the reaction CH3C* → CH2C* + H* on Ru(0001) was studied in RPBE//rev-vdW-DF2 (remark: not checked against measurements), where its reaction energy at infinite separation of the adsorbed species equals 0.08 eV.
the reaction MoCp2Cl* → MoCpCl* + (Cp)* on Mo(110) was studied in optB88-vdW//rev-vdW-DF2 (remark: this method puts whole depositions too far uphill), where its reaction energy at infinite separation of the adsorbed species equals -0.48 eV.